Q: What does DFT (PBE) give for GeCO4 (P4/nbm) (on the lattice of PbCO4)?
A: The electronic DOS in a window of about ±0.4 eV centered on the Fermi energy is 0.676 states/eV per atom.

Task: estimate the DFT (PBEsol) result for Fe3Co3PtNi5 (Pm) (ε_[001] = -2.4%, uniaxial).
Answer: electronic DOS in a window of about ±0.4 eV centered on the Fermi energy 0.832 states/eV per atom, spin polarisation in the vicinity of the Fermi level -41.86 %, largest on-site spin moment 2.738 Bohr magnetons, strain energy 4.352 meV/atom and σ_uniaxial (tensile > 0) -5.010 GPa

Q: What does r2SCAN+D3(BJ) give for TaTi2ReS8 (P2/m)?
A: The electronic DOS in a window of about ±0.4 eV centered on the Fermi energy is 0.462 states/eV per atom.

Q: What does rev-vdW-DF2 give for CrSSe (P3m1) (+1% biaxial strain in the (0001) plane)?
A: The electronic DOS in a window of about ±0.4 eV centered on the Fermi energy is 0.598 states/eV per atom, the spin polarisation in the vicinity of the Fermi level is 75.18 %, the largest on-site spin moment is 2.441 Bohr magnetons, the strain energy is 1.362 meV/atom and the mean biaxial stress (tension positive) is 1.288 GPa.

Task: estimate the r2SCAN meta-GGA result for ordered W0.5Mo0.5N (Cc) (biaxial ε∥ = +1.5%, (010) plane).
Answer: electronic DOS in a window of about ±0.4 eV centered on the Fermi energy 0.329 states/eV per atom, strain energy 9.799 meV/atom and mean biaxial stress (tension positive) 10.31 GPa

Task: estimate the DFT (PBEsol) result for ScRh6C2S2 (Pm).
Answer: electronic DOS in a window of about ±0.4 eV centered on the Fermi energy 0.580 states/eV per atom

Task: estimate the r2SCAN meta-GGA result for Ti3Nb3Al2C4 (P-3m1) (+1% biaxial strain in the (0001) plane).
Answer: electronic DOS in a window of about ±0.4 eV centered on the Fermi energy 0.306 states/eV per atom, strain energy 3.145 meV/atom and mean biaxial stress (tension positive) 4.021 GPa

Task: estimate the r2SCAN meta-GGA result for TiNb5C3N3 (Cm) (biaxial ε∥ = -2.4%, (010) plane).
Answer: electronic DOS in a window of about ±0.4 eV centered on the Fermi energy 0.362 states/eV per atom

Task: estimate the r2SCAN meta-GGA result for orthorhombic Ba2LaCu3O7 (biaxial ε∥ = +3%, (001) plane) (remark: doubtful).
Answer: electronic DOS in a window of about ±0.4 eV centered on the Fermi energy 0.348 states/eV per atom and strain energy 18.90 meV/atom

Task: estimate the r2SCAN meta-GGA result for Ti2PdNiSi2 (P2_1/m) (remark: doubtful: the average over energy may be far from the value at the Fermi level itself, and can even change the other way).
Answer: electronic DOS in a window of about ±0.4 eV centered on the Fermi energy 0.454 states/eV per atom

Q: What does DFT (PBEsol) give for Bi-I (remark: doubtful)?
A: The electronic DOS in a window of about ±0.4 eV centered on the Fermi energy is 0.169 states/eV per atom.

Q: What does DFT (PBE) give for thiospinel CuIr2S4 (biaxial ε∥ = -3%, (001) plane) (remark: doubtful)?
A: The electronic DOS in a window of about ±0.4 eV centered on the Fermi energy is 0.490 states/eV per atom.

Q: What does r2SCAN meta-GGA give for Hf3TiAl2C2 (P-3m1)?
A: The electronic DOS in a window of about ±0.4 eV centered on the Fermi energy is 0.310 states/eV per atom.

Task: estimate the r2SCAN meta-GGA result for MgGeFe4O8 (F-43m) (moments aligned ferromagnetically).
Answer: electronic DOS in a window of about ±0.4 eV centered on the Fermi energy 0.392 states/eV per atom, spin polarisation in the vicinity of the Fermi level -99.93 % and largest on-site spin moment 3.912 Bohr magnetons

Task: estimate the DFT (PBEsol) result for CsRbW4N12 (F-43m) (remark: doubtful: the average over energy may be far from the value at the Fermi level itself, and can even change the other way).
Answer: electronic DOS in a window of about ±0.4 eV centered on the Fermi energy 0.989 states/eV per atom

Q: What does DFT (PBEsol) give for WVSi4 (I41/amd)?
A: The electronic DOS in a window of about ±0.4 eV centered on the Fermi energy is 0.325 states/eV per atom.

Q: What does RPBE give for cubic SrVO3 (non-spin-polarized)?
A: The electronic DOS in a window of about ±0.4 eV centered on the Fermi energy is 0.344 states/eV per atom.

Task: estimate the DFT-LDA result for Ni3B (Pnma) (ε_[010] = -2.4%, uniaxial).
Answer: electronic DOS in a window of about ±0.4 eV centered on the Fermi energy 0.887 states/eV per atom

Q: What does WC give for NaFeO2 (R-3m) (spins alternating (10-11) planes) (remark: doubtful)?
A: The electronic DOS in a window of about ±0.4 eV centered on the Fermi energy is 0.651 states/eV per atom.

Task: estimate the r2SCAN meta-GGA result for Hf3Zr2TiN6 (C2/m) (ε_[001] = +3.6%, uniaxial).
Answer: electronic DOS in a window of about ±0.4 eV centered on the Fermi energy 0.311 states/eV per atom, strain energy 15.55 meV/atom and σ_uniaxial (tensile > 0) 12.38 GPa

Q: What does vdW-DF-cx give for pyrite-type PdSe2 (biaxial ε∥ = +1.5%, (010) plane)?
A: The electronic DOS in a window of about ±0.4 eV centered on the Fermi energy is 0.569 states/eV per atom.

Q: What does DFT (PBEsol) give for CoNi4Si10 (Immm) (biaxial ε∥ = -1.2%, (001) plane)?
A: The electronic DOS in a window of about ±0.4 eV centered on the Fermi energy is 0.216 states/eV per atom, the strain energy is 3.532 meV/atom and the mean biaxial stress (tension positive) is -3.729 GPa.

Task: estimate the DFT (PBE) result for WMo2ReS8 (Pmm2) (ε_[010] = +2.4%, uniaxial).
Answer: electronic DOS in a window of about ±0.4 eV centered on the Fermi energy 0.236 states/eV per atom

Task: estimate the SCAN result for HfZrAs2P2 (Pm) (-2.4% uniaxial strain along [100]).
Answer: electronic DOS in a window of about ±0.4 eV centered on the Fermi energy 0.165 states/eV per atom

Q: What does rev-vdW-DF2 give for Al3As2Sb (P2/m)?
A: The electronic DOS in a window of about ±0.4 eV centered on the Fermi energy is 0.396 states/eV per atom.

Q: What does DFT (PBEsol) give for Mn5Fe5B4Si2 (Cm) (-3% (001) biaxial strain, out-of-plane dimension fixed)?
A: The electronic DOS in a window of about ±0.4 eV centered on the Fermi energy is 0.959 states/eV per atom, the spin polarisation in the vicinity of the Fermi level is -5.82 %, the largest on-site spin moment is 1.367 Bohr magnetons and the mean biaxial stress (tension positive) is -15.57 GPa.

Q: What does PW91 give for TiMoN2 (Cc)?
A: The electronic DOS in a window of about ±0.4 eV centered on the Fermi energy is 0.397 states/eV per atom.

Q: What does revPBE give for RuCo2NiSi8 (C2/m) (biaxial ε∥ = +1%, (010) plane) (remark: doubtful: the average over energy may be far from the value at the Fermi level itself, and can even change the other way)?
A: The electronic DOS in a window of about ±0.4 eV centered on the Fermi energy is 0.394 states/eV per atom.

Task: estimate the revTPSS result for AlB2As2P (P3m1).
Answer: electronic DOS in a window of about ±0.4 eV centered on the Fermi energy 0.115 states/eV per atom

Q: What does PBE+D3(BJ) give for WHfS4 (P-3m1) (in the WMoS4 lattice)?
A: The electronic DOS in a window of about ±0.4 eV centered on the Fermi energy is 0.196 states/eV per atom.

Q: What does DFT (PBEsol) give for NbZrTi2O8 (Imm2) (remark: doubtful)?
A: The electronic DOS in a window of about ±0.4 eV centered on the Fermi energy is 0.352 states/eV per atom and the spin polarisation in the vicinity of the Fermi level is 34.71 %.

Q: What does DFT (PBEsol) give for HfTi2C3 (C2/m) (-1% uniaxial strain along [100]) (remark: doubtful: the k-mesh, or the interpolation on it, may be too coarse)?
A: The electronic DOS in a window of about ±0.4 eV centered on the Fermi energy is 0.161 states/eV per atom.